Computed values

At the SCAN+rVV10 level, Zn3Ga3SbAs2S3 [Cm] (remark: doubtful: it includes the strain energy of another functional's geometry) shows an energy of mixing ΔE_mix (reference states: ZnGaAsS and ZnGaSbS, both in space group R3m) of 3.452 meV per atom.